With GFN1-xTB (tight binding), we obtain for ordered Al0.5Ga0.5As [P3m1, no. 156] (2 + 2 superlattice) a mean atomic volume of 22.8 A^3/atom.

Calculations on ordered GaAs0.5P0.5 [P-4m2, no. 115] with GGA-PBE yield a mean atomic volume of 22.2 A^3/atom.

Calculations on Ge2SSe [Cm] with PET-MAD-S 1.6 (machine-learned potential) (remark: doubtful: it relaxed to a cell whose proportions differ from the given one's by over 8%) yield a formation energy from the elements of -0.18 eV atom⁻¹.

Calculations on ZnHgS2 [P3m1] with GLLB-SC yield a conduction-band effective mass of 0.12 mₑ.

With GLLB-SC, we obtain for GaN a calculated band-gap energy of 3.23 eV. In experiments on GaN (P63mc), the band gap is 3.4 eV (hexagonal).

Calculations on SnPbSi2CGe3 [Pm, no. 6] (2 + 2 superlattice) with MACE-MPA-0 (machine-learned potential) yield a formation energy from the elements of 0.30 eV atom⁻¹.

With DFT-LDA, we obtain for a freestanding sheet of TaSSe (two layers, parallel, Se over a hollow) (remark: doubtful) a workfunction of 5.97 eV.

With GGA-PBE, we obtain for ScGaInN3 [Pc, no. 7] (2 + 2 superlattice) (remark: doubtful: the cell isn't fully relaxed) a conduction-band effective mass of 0.21 mₑ.

Calculations on NbWMo [Fmm2, no. 42] with DFT-LDA yield a formation energy from the elements of -0.07 eV atom⁻¹.

Calculations on Cd2ZnHgS2Se2 [P3m1, no. 156] (3 + 3 superlattice) with GGA-PBE yield a density of 5.567 g cm⁻³, an average nearest-neighbor distance ⟨d_NN⟩ of 2.527 Å, a unit-cell edge length a of 4.214 Å, a lattice parameter c of 41.49 Å, an average distance from Hg to its 4 nearest neighbors of 2.643 Å and an average distance from Zn to its 4 nearest neighbors of 2.499 Å.

Calculations on ordered Hf0.5Ti0.5O2 [I-4m2, no. 119] (1 + 1 superlattice) with HSE03 yield a calculated band-gap energy of 3.59 eV. In experiments on Hf0.5Ti0.5O2 (orthorhombic, Pbcn), the optical gap is 3.42 eV (film, annealed, indirect allowed transition, XPS Hf:Ti 0.38:0.62, optical absorption).

Calculations on a freestanding sheet of Sb2Se2Te (two layers, parallel, Se over Te) with HSE06 hybrid DFT (remark: doubtful) yield an E_vac − E_CBM of 4.06 eV.